Simulation summary

formula, case, theory, remark, net Bader charge of the lower WC layer normalised by area [e/nm²], Bader charge per area on the upper Mo (positive = electron loss) [e/nm²]
W-terminated WC-type WC(0001) / bcc Mo(110) junction, "listed from the bottom up, matched at 14:15 surface cells, strained by up to 1.1%, close-packed rows parallel", r2SCAN meta-GGA, an idealized interface, -0.1, 0.1